DFT results

Compound  Space group  System  Method  Result
Sc₄C₂F₃  P3̄m1, no. 164  -  BEEF-vdW  volume 13.7 Å³/atom
VSiTe  P4/nmm, no. 129  Se_Te, 1 in 8  optB88-vdW  density of states within about 0.4 eV of the Fermi level 0.595 states/eV per atom